## copper nickel oxide (Cu23NiO24) (space group P-1)
r²SCAN+U results
largest atomic moment: 0.65 μB
magnetisation: 0.02 T
lead of parallel spins over the best other order: -33 meV per magnetic atom

## Ti8O15 (space group P-1)
r2SCAN meta-GGA results
remark: the magnetic order is undecided
largest atomic moment: 0.31 μB
magnetisation: 0.05 T
size of the spin polarisation at Fermi level: 89 %
lead of parallel spins over the best other order: -2 meV per magnetic atom

## Mn2Ga3 (space group P4/m)
r2SCAN meta-GGA results
largest atomic moment: 3.42 μB
magnetisation: 0.00 T
size of the spin polarisation at Fermi level: 0.00 %
lead of parallel spins over the best other order: -84 meV per magnetic atom

## silver niobium oxide (AgNb14O36) (space group Immm)
r2SCAN meta-GGA results
remark: the magnetic order is undecided
largest atomic moment: 0.33 μB
magnetisation: 0.02 T
size of the spin polarisation at Fermi level: 27 %
lead of parallel spins over the best other order: -5 meV per magnetic atom

## Fe3Si2O8 (space group P21/c)
HSE06 hybrid DFT results
largest atomic moment: 4.02 μB
magnetisation: 0.00 T
lead of parallel spins over the best other order: -65 meV per magnetic atom

## strontium hafnium titanium oxide (Sr23Hf4TiO32) (space group Cmmm)
r²SCAN0 results
remark: the magnetic order is undecided
largest atomic moment: 1.46 μB
magnetisation: 0.02 T

## NaGdCl4 (space group P-1)
r2SCAN meta-GGA results
remark: the magnetic order is undecided
largest atomic moment: 6.94 μB
magnetisation: 0.53 T
lead of parallel spins over the best other order: 0.0 meV per magnetic atom

## potassium iron chloride (KFeCl4) (space group Pnna)
r²SCAN+U+rVV10 results
largest atomic moment: 3.91 μB
magnetisation: 0.00 T
lead of parallel spins over the best other order: -4 meV per magnetic atom

## Zr-Co-Cd-In compound Zr4Co2Cd2In3 (space group Pbam)
r2SCAN meta-GGA results
largest atomic moment: 1.15 μB
magnetisation: 0.00 T
size of the spin polarisation at Fermi level: 0.00 %
lead of parallel spins over the best other order: -49 meV per magnetic atom

## yttrium manganese germanide (YMn2Ge2) (space group I4/mmm)
r2SCAN meta-GGA results
largest atomic moment: 3.53 μB
magnetisation: 0.00 T
size of the spin polarisation at Fermi level: 0.00 %
lead of parallel spins over the best other order: -53.4 meV per magnetic atom
measured: YMn2Ge2 (phase not stated): ordered moment = 1.8 μB (for Mn, 80 K, approximate, common to the compound series, neutron diffraction)

## Fe-Pt-Cu compound Fe3Pt4Cu (space group P4/mmm)
r2SCAN meta-GGA results
largest atomic moment: 3.45 μB
magnetisation: 1.19 T
size of the spin polarisation at Fermi level: 48 %
lead of parallel spins over the best other order: 9 meV per magnetic atom

## Ca16Sn15AsO48 (space group P-1)
r2SCAN meta-GGA results
largest atomic moment: 0.16 μB
magnetisation: 0.00 T
lead of parallel spins over the best other order: -6 meV per magnetic atom

## lanthanum copper silicide (La3CuSi2) (space group Pnma)
r²SCAN+rVV10 results
remark: the magnetic order is undecided
largest atomic moment: 0.22 μB
magnetisation: 0.14 T
size of the spin polarisation at Fermi level: 61 %
lead of parallel spins over the best other order: 3 meV per magnetic atom

## dysprosium sulfide (Dy3S2) (space group R-3m)
r2SCAN meta-GGA results
remark: 4f moments left out
largest atomic moment: 0.17 μB
magnetisation: 0.11 T
size of the spin polarisation at Fermi level: 15 %

## neodymium manganese silicide (NdMn4Si2) (space group P4_2/mnm)
r2SCAN meta-GGA results
remark: 4f moments left out
largest atomic moment: 3.59 μB
magnetisation: 0.00 T
size of the spin polarisation at Fermi level: 0.00 %
lead of parallel spins over the best other order: -208 meV per magnetic atom

## La3Fe5O12 (space group Ia-3d)
r²SCAN+U results
largest atomic moment: 3.99 μB
magnetisation: 0.22 T
lead of parallel spins over the best other order: -195 meV per magnetic atom